Computed values

When unstrained CuAlSe2 (chalcopyrite, I-42d) is measured, a = 5.617, c = 10.92 Å (298 K) and the density is 4.7 g/cm³. According to r2SCAN, chalcopyrite CuAlSe2 (-2% equibiaxial strain in (100)) has a lattice constant c of 10.82 Å, a density of 4.854 g/cm³, a mean distance to the nearest neighbour of 2.396 Å, a shortest distance from Cu to its first shell of neighbours of 2.408 Å, a longest distance from Cu to its first shell of neighbours of 2.408 Å and a strain normal to the (100) plane of 2.384 %.
According to HSE06, InB2P2Sb (space group P3m1, trigonal) (remark: doubtful: it includes the strain energy of another functional's geometry) has a formation energy of 0.20 eV per atom.
At the HSE06 level, ZrTiPt (space group P4/nmm, tetragonal) shows a formation energy of -0.78 eV per atom.
At the r2SCAN level, In2Al5P7 (space group R3m) (remark: without LO-TO splitting) shows a highest zone-center phonon of 482 cm⁻¹.
According to vdW-DF-cx, Mn2FeSi (space group P4/mmm, tetragonal) has a magnetic moment of 0.75 μB per atom.
According to optB88-vdW, Sn3SeS5 (space group R3, rhombohedral) has a hole mass (harmonic mean over directions) of 0.598 m_e, a shear modulus (Hill average) of 20.76 GPa, a Young's modulus (Hill average) of 52.13 GPa, an elastic constant C11 of 111.0 GPa and an elastic constant C12 of 30.56 GPa.
In experiments on KNa2Sb (cubic, AlCu2Mn type, Fm-3m), the band gap is 1.0 eV (p-type). At the GW (G0W0@PBE) level, KNa2Sb (space group Fm-3m) (+1.6% biaxial strain in the (001) plane, other dimensions held) shows a theoretical smallest direct gap of 1.406 eV.
At the DD-RSH-CAM level, Hf2PtS5Se (space group P3m1) (-1% uniaxial strain along [1-100]) shows a theoretical smallest direct gap of 2.134 eV.
At the PBEsol level, ZnGe (space group Cm, monoclinic) shows a volume of 19.3 Å³ per atom.
When AuIn (phase not stated) is measured, the band gap is 0 eV (a metal, no gap). According to HSE06, AuIn (space group I4_1/amd, tetragonal) has a theoretical band gap of 0.00 eV.
At the PBEsol+SOC level, Pd8SnGe (space group C2/m, monoclinic) shows a density of states within about 0.2 eV of the Fermi level of 0.471 states/eV per atom.
According to PET-OMat-S (machine-learned potential), ilmenite-type MnNiO3 (-3% equibiaxial strain in (0001)) has a lowest optical phonon at the zone centre (negative if imaginary) of 190.1 cm⁻¹.
At the BLYP level, Na2In3Br2Cl3 (space group Cm, monoclinic) shows a formation energy of -1.50 eV per atom.
At the r2SCAN level, NaScSSe (space group P3m1, trigonal) (remark: doubtful) shows an electron effective mass of 1.29 electron masses.
Experiment gives unstrained Cu2ZnSiS4 (wurtz-stannite, Pmn21) a smallest direct gap of 3.39 eV (single crystal, E perpendicular to c, extrapolated to 0 K, piezoreflectance). According to RS-DDH, orthorhombic Cu2ZnSiS4 (+1.5% strain applied along the [001] axis) has a theoretical smallest direct gap of 2.640 eV.
According to HSE06, ScHf5 (space group P-62m) has a formation energy of -0.02 eV per atom.
At the r2SCAN level, CaIr2SiGe (space group I4mm, tetragonal) shows a lowest optical phonon at the zone centre (negative if imaginary) of 124.2 cm⁻¹.
According to r2SCAN, Mg2CdZnO4 (space group P-4m2, tetragonal) (-0.5% strain applied along the [001] axis) has a volume of 12.8 Å³ per atom.
According to r2SCAN+D3(BJ), Be4Se3O (space group Amm2, orthorhombic) has a hole mass (harmonic mean over directions) of 0.417 m_e.
According to PBEsol, Zn2SeTe (space group Pmc2_1, orthorhombic) (remark: doubtful) has a static dielectric constant of 10.7.
According to r2SCAN+D3(BJ)-ATM, Ba2SiSe4 (space group P2_1/m, monoclinic) has a volume of 30.2 Å³ per atom.
According to r2SCAN+rVV10, Y2Pt3RhAl2 (space group P3m1, trigonal) has a formation energy of -1.16 eV per atom.
According to r2SCAN, MoN2 (space group P-6m2) has a volume of 9.4 Å³ per atom.
At the PET-MAD-S 1.6 (machine-learned potential) level, MoIrGe (space group F-43m, cubic) shows a bulk modulus of 167 GPa.